Computed values

We ran AFQMC on cohesion (with the RPA's size correction) on AlLiO8Se2 (space group No. 12) and found that its E_coh (AFQMC) is 4.21 eV atom⁻¹ and its correlation fraction of the cohesive energy (E_coh^corr/E_coh) is 51 %.